Simulation summary

| Compound | Space group | Method | E_form [eV/atom] |
|---|---|---|---|
| hexagonal Zr5Zn | P-62m, hexagonal | HSE06 | 0.0 |
| LaRh2B2P | I4/mmm | r2SCAN | -0.7 |
| monoclinic Ga6SbAs5 | Cm, monoclinic | PET-MAD-S 1.6 (machine-learned potential) | -0.3 |
| LaPd2Au | P4/mmm | PET-OMAD-S (machine-learned potential) | -0.6 |